β-ZrF4(100) with one added ZrF4 unit, reaction Zr* + 4 F* + 2 NMe3(g) → ZrF4(NMe3)2(g) at the added Zr atom (originally bonded to 6 F), in-plane supercell area: 1.54 nm2 by r2SCAN+rVV10 (remark: not checked against measurements) => overall reaction energy per atom removed -0.19 eV
parallel bilayer of GaSe with its upper layer shifted 5/12 of the cell's long diagonal from AbbA AbbA stacking, at -4% biaxial strain, sites lettered from the bottom, anions in capitals, AbbA BccB is at 1/3 by r2SCAN+rVV10 (remark: not checked against measurements) => energy relative to AbbA BccB stacking 6.16 meV per unit cell, interlayer spacing between the facing atomic planes 3.429 Å, electrostatic potential step (vacuum above minus below) -9.5 mV
NbAs (I41md), free-standing 2.95 nm thick (001) film, 20 atomic layers, unlike faces with the top one Nb-terminated, with 8.3 F atoms/nm² adsorbed in an ordered layer on the top face, 300 K, current along the more conductive in-plane <100> axis by r2SCAN (remark: not checked against measurements; for the clean film: magnetic here, unlike the bulk, perhaps spuriously) => ratio to the clean film's ballistic conductance (along the same crystal direction) 1.38
H3PO4-assisted hydrolysis of the Ge–Ge bond in the germanium cluster model Ge(GeH3)2(OH)-GeH3 in aqueous solution, direct mechanism with no adduct intermediate, 3 additional explicit waters, etchant concentration 1 mol/L by ωB97M-V/C-PCM//B3LYP-D4 (remark: this method missed its lab check; the change with temperature is unreliable; ωB97M-V's barriers for Ge and SiGe are far above those from measured etch rates) => log10 of the Eyring rate per bond in s⁻¹ (80 °C, 1 mol/L of etchant) -13.0, log10 of the Eyring rate per bond in s⁻¹ (160 °C, 1 mol/L of etchant) -10.2
reaction of Ru(OH)2F3 with H2O to form Ru(OH)3F2 and HF in the gas phase by PBE0-D3(BJ)//ωB97X-D3(BJ) (remark: the same calculation in ωB97M-V missed its lab check on activation energies) => activation enthalpy at 298 K (from separated reactants, doublet path) 0.5 kJ/mol
amorphous HfO2 (6.7 OH per nm²) after substitution of Cl for OH at 3.3 per nm², recoil ejection of HfCl from the surface, kick along the outward surface normal applied to HfCl as a unit, bridging ligands included, 5 Hf-O, 1 Hf-Cl and 1 Cl-Hf surface bonds, Hf 3.39 Å beneath the topmost atom, 1.19 nm² supercell, T = 0 K by r2SCAN (remark: not checked against measurements; a learned potential made the glass) => frozen-atom removal energy (to take neutral HfCl far away with every atom frozen) 20.99 eV
low-cristobalite SiO2(101) carrying 4.9 single (Q³) SiOH groups per 100 Å², reaction O-Ta(NMe2)4* + H2O2 → O-Ta(NMe2)3(OOH)* + HNMe2 (co-reactant's ligand exchange; following O-H* + Ta(NMe2)5 → O-Ta(NMe2)4* + HNMe2; the grafted Ta is bonded to one O of the surface), computational cell spanning 1.63 nm^2 by r2SCAN+rVV10 => length of the new Ta-O bond in the product 2.03 Å
monolayer NbOFCl in the NbOI2 structure, F on the upper side and Cl on the lower side, antipolar, alternating rows of cells oppositely polarized, at the polar structure's cell by r2SCAN+rVV10 (remark: not checked against measurements) => energy relative to the polar form -2.5 meV per 8-atom cell
zinc-blende CdTe (F-43m, #216), chlorine–silver complex (Cl_Te–Ag_Cd), q = 0, C3v by PBEsol at r2SCAN's lattice => mean distance from Cl to 3 Cd neighbours (for the defect's Cl, 64-site cell, one k-point) 2.757 Å
amorphous oxide of Ga and Zn in the atomic ratio 5:1, O atom (bonded to 3 Ga at 1.84 to 1.87 Å), pristine structure from quench run 5 by LAK on r2SCAN geometries (remark: such values missed their lab check; a learned potential made the glass) => quadrupole coupling C_Q of ¹⁷O 4.56 MHz
Mo(NH2)(PF3)2* dissociation to Mo(NH)(PF3)2* and H* on the Mo/N termination of β-Mo2N(001) by rev-vdW-DF2 (remark: this method puts whole depositions too far uphill) => reaction energy (each species adsorbed separately) 0.00 eV
NH3(ads) → NH2(ads) + H(ads) on Ru(0001) with 1.3 nm⁻² of preadsorbed 1,5-cyclooctadiene, 1.59 nm² cell, cod: 1,5-cyclooctadiene by RPBE//rev-vdW-DF2 => activation barrier from the adsorbed reactant 1.31 eV, reverse activation barrier from the separately adsorbed products 1.39 eV